formula & symmetry & case & functional & remark & result \\
\hline
bare α-quartz SiO2(0001), closed by siloxane bridges & - & reaction WF6 → WF5* + F* (dissociative adsorption), 1.44 nm² cell & r2SCAN+rVV10 & another bond may react more easily; may be largely strain; charges from the smooth valence density & total Bader charge of the atoms that came from the gas, with the products adsorbed -0.36 e \\
amorphous In-Ga oxide (In:Ga = 3:1) & - & In atom (bonded to 5 O at 2.01 to 2.19 Å), defect-free, quenched sample 7 & r2SCAN with semicore states & such values missed their lab check, which had only other elements; a learned potential made the glass & ¹¹⁵In C_Q -92 MHz \\
uncovered (100) face of Si0.5Ge0.5, reconstructed into asymmetric dimers with primitive (2×2) periodicity & - & surface Si atom (bonded to Si and 2 Ge, and to In of the adsorbate; 0.4 Å below the adsorbate-free surface's top heavy atom) beside reacted InMe3 (split into CH3In (on Ge and Si), CH3 (on Ge) and CH3 (on Si)), at a coverage of 0.82/nm² & HSE06 ΔSCF on r2SCAN+rVV10 geometries & its lab check passed, but had no case like this; one random arrangement of the alloy; other products may be lower & Si 2p3/2 binding energy (referenced to the vacuum level of the adsorbate-free surface, calibrated to one measured line) 104.13 eV; ΔBE(Si 2p3/2) vs. the substrate peak -0.10 eV \\
hydroxylated monoclinic HfO2(-111) surface (2.3 terminal OH/nm², 2.3 bridging OH/nm²) & - & N atom (bonded to C and Mo; one of 2 alike) of intact adsorbed Mo(NtBu)2(NMe2)2, at a coverage of 0.57/nm² & HSE06 ΔSCF on r2SCAN+rVV10 geometries & not checked against measurements & core-level N 1s binding-energy shift (relative to N bonded to C and Mo in gaseous Mo(NtBu)2(NMe2)2) 0.00 eV \\
solid Au(C12H27P)(C6H9) (C12H27P has SMILES CC(C)(C)P(C(C)(C)C)C(C)(C)C, C6H9 has SMILES [C-]#CC(C)(C)C) & - & molecular crystal, space group Pna2_1, Z = 4 & r2SCAN+rVV10//rev-vdW-DF2 & the same calculation in rev-vdW-DF2 missed its lab check on differences between like compounds & sublimation energy excluding zero-point and thermal contributions 150.2 kJ mol⁻¹; Δ_subH at 298 K 146.8 kJ mol⁻¹ \\
third transition state in the aqueous cleavage of the Si-Si bond of Si(OH)3-Si(GeH3)3 (a cluster model of SiGe) by HF2⁻ & - & 3 further explicit waters, etchant at 1 mol/L, associative path; at this point: 2 H transfers & B3LYP-D4/C-PCM & - & interatomic distance r(Si-Si) for the bond to the departing group 4.871 Å; imaginary frequency magnitude 950 cm-1 \\
Pd(111) with adsorbed H2O2 and no other surface species or termination layer & - & molecular adsorbate, areal density 0.95 nm⁻² & r2SCAN+rVV10 & at best metastable, as a reacted form is lower in r2SCAN+rVV10 & shortest O-Pd bond length between adsorbate and surface 2.29 Å; largest change in d(O–H) from the free to the adsorbed molecule 0.019 Å; largest-magnitude change in O-O bond length on adsorption (signed) 0.008 Å \\
diamond cubic Si & Fd-3m & complex formed by S on a lattice site and Se on a lattice site (S_Si–Se_Si), charge +1, spin 1/2, about C3v symmetry, nucleus: Si with 3 Si at 2.33 to 2.35 Å and 1 Se at 2.41 Å, 4.77 Å from the atom with the most spin, mean of 3 alike & PBEsol on HSE06 geometries & probably depends on the cell's size; sensitive to the k-mesh & atomic spin population (Voronoi partitioning) 0.040 electrons \\
Sr,W-codoped polar orthorhombic ZrO2 (Pca2₁) with 3.12% Sr and 3.12% W on the cation sites & - & unstressed, one Zr30SrWO64 SQS, uniform polarization inversion, SA-type oxygen displacement across the cation planes, Pbcm structure on the path & r2SCAN+rVV10 & this method missed its lab check; real films switch at far lower fields & intrinsic Ec from the steepest slope of the path (forward) 14.0 MV/cm; intrinsic coercive field from max. dE/dP along the path, backward switching 15.0 MV/cm \\
an α-In2Se3-type monolayer of AlGaTe3 (Te-Al-Te-Ga-Te from the bottom) & - & the polar form is the one with its fourfold metal below, in a form with one fourfold metal, as in the reversed form, but sheared, on its own relaxed lattice & PBEsol & not checked against measurements; rough, as the gap is nearly or fully closed; the gap closes away from the polar form, so it's sensitive to the k-mesh; the polar form is unstable & energy relative to the polar form -257.41 meV per 5-atom cell \\
In-Ga-Zn oxide (amorphous, 3:1:1 metal atomic ratio) & - & Zn atom (bonded to 4 O at 1.96 to 2.16 Å), pristine structure from quench run 7 & r2SCAN with semicore states & such values missed their lab check; a learned potential made the glass & ⁶⁷Zn quadrupole coupling constant (C_Q) 15.5 MHz \\
4H-SiC & - & complex formed by an O-for-C substitution and an O-for-C substitution (O_C–O_C), 4H polytype, charge -1, C1 symmetry, local vibrational mode: the only one found about its light atoms, in a phonon gap & r2SCAN & - & squared amplitude of the normalized mass-weighted eigenvector on a Si atom 1.93 Å from the defect O 0.02 \\